formula; space group; system; theory; remark; result
hafnium silicate (HfSiO4); I41/amd, No. 141; substitutional Sn on the Hf site, ground-state structure at each charge state q; DFT-HSE06; not checked against measurements; "defect relaxation volume for q = 0 -1.4 Å³; dE_f/dε for biaxial strain in the (001) plane, tension positive, q = 0 57 meV/%; ∂E_form/∂ε for [100] uniaxial loading with free lateral relaxation, tensile strain positive, charge 0 27 meV/%"
niobium (Nb); Im-3m, No. 229; Si–vacancy complex (Si_Nb–Vac_Nb), in the lowest-energy configuration along its migration path; RPBE; the same calculation in PBEsol missed its lab check; relaxation volume ΔV_rel -14.1 Å³
4H-SiC; P63mc; N on C's site next to a vacancy of Si, in its lowest form at each charge; DD-r²SCAN; not checked against measurements; "charge-state -2 relaxation volume, Fermi level pinned to the valence band edge 1.2 Å³; defect relaxation volume in charge state -2 at E_F = E_CBM 0.2 Å³; dE_f/dε_∥ ((001) biaxial strain, tension positive, charge state -2, E_F = E_VBM) 24 meV/%; strain sensitivity of the defect formation energy under [100] uniaxial tensile stress, signed minimum over orientations (q = -2, Fermi level at VBM) -22 meV/%; strain coefficient of the formation energy (tension positive) for uniaxial loading along [100] with free lateral relaxation, most positive over orientations, charge -2, Fermi level at E_V 55 meV/%"
w-aluminum nitride; -; N-on-Al antisite defect, ground-state structure at each charge state q; DFT-r2SCAN; not checked against measurements; "charge-state +1 relaxation volume, Fermi level pinned to the valence band edge -5.8 Å³; defect relaxation volume in charge state +1 at E_F = E_CBM 0.9 Å³; dE_f/dε_∥ ((001) biaxial strain, tension positive, charge state +1, E_F = E_VBM) 156 meV/%; strain sensitivity of the defect formation energy under [100] uniaxial tensile stress, signed minimum over orientations (q = +1, Fermi level at VBM) 14 meV/%; strain coefficient of the formation energy (tension positive) for uniaxial loading along [100] with free lateral relaxation, most positive over orientations, charge +1, Fermi level at E_V 139 meV/%"
hafnium monosilicide (HfSi); Pnma, No. 62; native Si interstitial; DFT-r2SCAN; -; "defect relaxation volume (192-site supercell) 18.8 Å³; shortest defect–Hf distance 2.42 Å; net atomic charge of the Si defect atom from Bader analysis -0.97 e"
Cu2Al3; P-3m1, No. 164; native Cu interstitial; DFT-r2SCAN; -; "defect relaxation volume (180-site supercell) 5.1 Å³; shortest defect–Al distance 2.56 Å; net atomic charge of the Cu defect atom from Bader analysis -1.31 e"
silicon-I; -; Cl on a lattice site, ground-state structure at each charge state q; DFT-HSE06; -; "defect relaxation volume for q = 0 12.2 Å³; (dE_f/dε_∥)_min over orientations, (001) biaxial strain, tension positive, q = 0 -96 meV/%; maximum dE_f/dε over defect orientations for biaxial tensile strain in the (001) plane, charge state 0 -91 meV/%; lowest slope of formation energy vs. tensile strain among defect orientations, uniaxial stress along [110], charge 0 -62 meV/%; highest slope of formation energy vs. tensile strain among defect orientations, uniaxial stress along [110], charge 0 -28 meV/%"
ferroelectric orthorhombic hafnium oxide; -; substitutional W on the Hf site, ground-state structure at each charge state q; DD-r²SCAN; not checked against measurements; defect relaxation volume for q = 0 -2.2 Å³
beta-silicon nitride; P63/m, No. 176; P–vacancy complex (P_Si–Vac_N), ground-state structure at each charge state q; DFT-HSE06; not checked against measurements; "charge-state +2 relaxation volume, Fermi level pinned to the valence band edge -1.9 Å³; defect relaxation volume in charge state +2 at E_F = E_CBM 2.5 Å³; dE_f/dε_∥ ((001) biaxial strain, tension positive, charge state +2, E_F = E_VBM) -86 meV/%; strain sensitivity of the defect formation energy under [100] uniaxial tensile stress, signed minimum over orientations (q = +2, Fermi level at VBM) -89 meV/%; strain coefficient of the formation energy (tension positive) for uniaxial loading along [100] with free lateral relaxation, most positive over orientations, charge +2, Fermi level at E_V 69 meV/%"
wurtzite gallium nitride; P63mc, No. 186; substitutional Sb on the Ga site, ground-state structure at each charge state q; DFT-r2SCAN; not checked against measurements; "charge-state +1 relaxation volume, Fermi level pinned to the valence band edge 11.7 Å³; defect relaxation volume in charge state +1 at E_F = E_CBM 17.4 Å³; dE_f/dε_∥ ((001) biaxial strain, tension positive, charge state +1, E_F = E_VBM) -233 meV/%; formation energy change per unit tensile strain under [100] uniaxial stress, q = +1, E_F at the valence band maximum -79 meV/%"
titanium disilicide (TiSi2); Cmcm, No. 63; substitutional B on the Si site, Si 4c site with nearest-neighbor Si at 2.38 Å; DFT-r2SCAN; -; "defect relaxation volume (216-site supercell) -7.1 Å³; shortest defect–Si distance 2.07 Å; distance of the B defect atom from the centre of its site 0.31 Å; net atomic charge of the B defect atom from Bader analysis -1.60 e"
corundum (alumina); -; substitutional Ru on the Al site, ground-state structure at each charge state q; DFT-HSE06; not checked against measurements; defect relaxation volume for q = 0 6.3 Å³
fcc rhodium; -; He at an interstitial site, in the lowest-energy configuration along its migration path; DFT-PBEsol; this method missed its lab check; relaxation volume ΔV_rel 6.8 Å³
dimolybdenum carbide (Mo2C); Pbcn, No. 60; Mo vacancy hopping, self-diffusion, a the shortest and b the longest axis; DFT-r2SCAN; -; "ground-state relaxation volume -4.2 Å³; relaxation volume ΔV_rel at the transition state -2.7 Å³"
cubic scandium oxide; Ia-3, No. 206; H at an interstitial site, ground-state structure at each charge state q; DFT-r2SCAN; not checked against measurements; "charge-state -1 relaxation volume, Fermi level pinned to the valence band edge 3.6 Å³; defect relaxation volume in charge state -1 at E_F = E_CBM 2.2 Å³; dE_f/dε_∥ ((001) biaxial strain, tension positive, charge state -1, E_F = E_VBM) -45 meV/%; strain sensitivity of the defect formation energy under [110] uniaxial tensile stress, signed minimum over orientations (q = -1, Fermi level at VBM) -27 meV/%; strain coefficient of the formation energy (tension positive) for uniaxial loading along [110] with free lateral relaxation, most positive over orientations, charge -1, Fermi level at E_V -7 meV/%"
ordered Hf0.5Zr0.5O2; Pc, No. 7; Cu at an interstitial site, ordered alloy, at the energy minimum of the migration path; DFT-PBEsol; "a rival form or path lies close; not checked against measurements"; "charge-state +2 relaxation volume, Fermi level pinned to the valence band edge 9.9 Å³; defect relaxation volume in charge state +2 at E_F = E_CBM 14.3 Å³"
aluminum (Al); Fm-3m, No. 225; vacancy; DFT-r2SCAN; -; "defect relaxation volume (108-site supercell) -4.0 Å³; formation vibrational entropy 1.3 k_B"
ditantalum silicide (Ta2Si); I4/mcm, No. 140; Ta vacancy defect; DFT-r2SCAN; -; defect relaxation volume (96-site supercell) -4.5 Å³
sinoite (disilicon dinitride oxide); -; H at an interstitial site, in the lowest-energy configuration along its migration path; DFT-HSE06; "a rival form or path lies close; not checked against measurements"; "charge-state +1 relaxation volume, Fermi level pinned to the valence band edge -3.2 Å³; defect relaxation volume in charge state +1 at E_F = E_CBM 6.0 Å³"
quartz (silica); P3221, No. 154; substitutional Sb on the Si site, ground-state structure at each charge state q; DD-r²SCAN; not checked against measurements; "charge-state -1 relaxation volume, Fermi level pinned to the valence band edge 31.5 Å³; defect relaxation volume in charge state -1 at E_F = E_CBM 10.9 Å³; dE_f/dε_∥ ((001) biaxial strain, tension positive, charge state -1, E_F = E_VBM) -90 meV/%; strain sensitivity of the defect formation energy under [100] uniaxial tensile stress, signed minimum over orientations (q = -1, Fermi level at VBM) -40 meV/%; strain coefficient of the formation energy (tension positive) for uniaxial loading along [100] with free lateral relaxation, most positive over orientations, charge -1, Fermi level at E_V -37 meV/%"
IGZO (InGaZnO4); P2/m, No. 10; Zn–Zn complex (Zn_Ga–Zn_Ga), ordered cation distribution, stable (not metastable) configuration for each charge state; DFT-HSE06; not checked against measurements; defect relaxation volume for q = 0 7.9 Å³
C; Fd-3m; B on C's site next to a vacancy of C, in its lowest form at each charge; DD-r²SCAN; -; "defect relaxation volume for q = 0 1.8 Å³; (dE_f/dε_∥)_min over orientations, (001) biaxial strain, tension positive, q = 0 -130 meV/%; maximum dE_f/dε over defect orientations for biaxial tensile strain in the (001) plane, charge state 0 -74 meV/%; lowest slope of formation energy vs. tensile strain among defect orientations, uniaxial stress along [110], charge 0 -130 meV/%; highest slope of formation energy vs. tensile strain among defect orientations, uniaxial stress along [110], charge 0 1 meV/%"
CuAu-I ordered In0.5Ga0.5As; P-4m2, No. 115; Li at an interstitial site, ordered alloy, at the energy minimum of the migration path; DFT-HSE06; "a rival form or path lies close; not checked against measurements"; "charge-state +1 relaxation volume, Fermi level pinned to the valence band edge 9.8 Å³; defect relaxation volume in charge state +1 at E_F = E_CBM 26.5 Å³"
zinc-blende boron arsenide; -; Mg at an interstitial site, in the lowest-energy configuration along its migration path; DFT-PBEsol; not checked against measurements; "charge-state +2 relaxation volume, Fermi level pinned to the valence band edge 17.8 Å³; defect relaxation volume in charge state +2 at E_F = E_CBM 15.5 Å³"